{"compound": "brookite titanium dioxide", "space_group": "Pbca, orthorhombic", "system": "(010) face, 4.6 Å film", "method": "BLYP", "ionization potential (IP) [eV]": 7.80, "measured": "TiO2 (anatase, I41/amd): ionisation energy 7.3 eV (valence band maximum relative to vacuum)"}
{"compound": "MoWS3Te", "space_group": "Pm, monoclinic", "system": "ultrathin sheet, 1 layer", "method": "HSE06+D3", "remark": "doubtful", "ionization potential (IP) [eV]": 5.30}
{"compound": "CaHOF", "space_group": "Pmn21, orthorhombic", "system": "(100) face, 7.0 Å film", "method": "HLE16", "ionization potential (IP) [eV]": 7.44}
{"compound": "GaNbO4", "space_group": "P2/c", "system": "(010) surface, 11.1 Å film", "method": "r2SCAN", "ionization potential (IP) [eV]": 7.70}
{"compound": "InGaSe2", "space_group": "P3m1", "system": "sheet, 3 layers", "method": "r2SCAN", "remark": "doubtful", "ionization potential (IP) [eV]": 5.55}
{"compound": "wurtzite LiBr", "space_group": "P63mc", "system": "(10-10) surface, 10.7 Å film", "method": "r2SCAN+rVV10", "ionization potential (IP) [eV]": 7.42}
{"compound": "AgYS2", "space_group": "P3m1, trigonal", "system": "(11-20) face, 6.0 Å film", "method": "PBEsol", "ionization potential (IP) [eV]": 4.99}
{"compound": "Al6PAs5", "space_group": "C2", "system": "(100) surface, 17.9 Å film", "method": "LDA", "ionization potential (IP) [eV]": 5.56}
{"compound": "Cu2YLaO4", "space_group": "P-3m1, trigonal", "system": "(11-20) face, 9.2 Å film", "method": "PBEsol", "ionization potential (IP) [eV]": 3.56}
{"compound": "molybdenum ditelluride", "system": "aluminum-for-molybdenum substitution in a sheet, 1 in 12", "method": "r2SCAN", "ionization potential (IP) [eV]": 5.02}
{"compound": "Pd2Ba3Ge4", "space_group": "C2/m, monoclinic", "system": "(110) face, 4.0 Å film", "method": "HSE12s", "ionization potential (IP) [eV]": 2.64}
{"compound": "ZnCu2SiSSe3", "space_group": "Cm, monoclinic", "system": "(010) face, 7.7 Å film", "method": "LDA", "ionization potential (IP) [eV]": 5.42}
{"compound": "Ti2Hf3S4Se6", "space_group": "Cm, monoclinic", "system": "ultrathin sheet, 2 layers", "method": "r2SCAN+D3(BJ)", "ionization potential (IP) [eV]": 5.81}
{"compound": "RaAs2O6", "space_group": "P-31m, trigonal", "system": "(10-11) face, 3.5 Å film", "method": "r2SCAN", "ionization potential (IP) [eV]": 6.93}
{"compound": "BaKSb", "space_group": "F-43m, cubic", "system": "(110) face, 11.5 Å film", "method": "PBEsol", "ionization potential (IP) [eV]": 3.05}
{"compound": "Bi2MgBa2", "space_group": "Cmc21, orthorhombic", "system": "(100) face, 5.0 Å film", "method": "HSE06", "ionization potential (IP) [eV]": 3.00}
{"compound": "Al3LaO6", "space_group": "C2/c, monoclinic", "system": "(001) face, 5.4 Å film", "method": "MS1", "ionization potential (IP) [eV]": 5.43}
{"compound": "TaYN2O", "space_group": "Pnma, orthorhombic", "system": "(100) face, 11.4 Å film", "method": "PBEsol", "ionization potential (IP) [eV]": 5.56}
{"compound": "Cu2GeSSe2", "space_group": "Cmc21, orthorhombic", "system": "(100) face, 11.5 Å film", "method": "r2SCAN", "ionization potential (IP) [eV]": 4.93}
{"compound": "AlGa3P2Sb2", "space_group": "P3m1, trigonal", "system": "(11-20) face, 8.2 Å film", "method": "HSE06", "ionization potential (IP) [eV]": 5.39}
{"compound": "InAl5As6", "space_group": "C2", "system": "(100) surface, 12.2 Å film", "method": "r2SCAN", "ionization potential (IP) [eV]": 5.57}
{"compound": "RhRb3H6", "space_group": "Fm-3m, cubic", "system": "(110) face, 9.1 Å film", "method": "optB86b-vdW", "ionization potential (IP) [eV]": 3.77}
{"compound": "imiterite HgAg2S2", "system": "(010) face, 11.8 Å film", "method": "TASK", "ionization potential (IP) [eV]": 5.40}
{"compound": "HgCdS2", "space_group": "Pmc21, orthorhombic", "system": "(010) face, 21.5 Å film", "method": "r2SCAN", "ionization potential (IP) [eV]": 6.08}
{"compound": "Mg3S2Se", "space_group": "Immm, orthorhombic", "system": "(100) face, 7.4 Å film", "method": "r2SCAN+SOC", "ionization potential (IP) [eV]": 5.43}
{"compound": "Ge2SeTe", "space_group": "Pmc21", "system": "sheet, 2 layers", "method": "rev-vdW-DF2", "remark": "doubtful: the cells may differ in a second way, such as a distortion that only some of them made, so their differences needn't come from the stated change", "ionization potential (IP) [eV]": 4.39}
{"compound": "InScSe2", "space_group": "R-3m, rhombohedral", "system": "(11-20) face, 3.9 Å film", "method": "TASK", "ionization potential (IP) [eV]": 5.79}
{"compound": "Zn4CdS2Se3", "space_group": "Imm2, orthorhombic", "system": "(100) face, 7.9 Å film", "method": "r2SCAN+D3(BJ)-ATM", "ionization potential (IP) [eV]": 6.06}
{"compound": "HfSn2S6", "space_group": "P-31m", "system": "sheet, 3 layers", "method": "rVV10", "remark": "doubtful: the cells may differ in a second way, such as a distortion that only some of them made, so their differences needn't come from the stated change", "ionization potential (IP) [eV]": 6.68}
{"compound": "Bi2SbGaTe6", "space_group": "Pm", "system": "sheet, 2 layers", "method": "PBEsol", "ionization potential (IP) [eV]": 4.99}
{"compound": "SrPb2Te3", "space_group": "P-3m1", "system": "(11-20) surface, 4.6 Å film", "method": "r2SCAN", "ionization potential (IP) [eV]": 5.04}
{"compound": "Hg2CuBS4", "space_group": "I-4, tetragonal", "system": "(100) face, 5.4 Å film", "method": "PBEsol", "ionization potential (IP) [eV]": 5.50}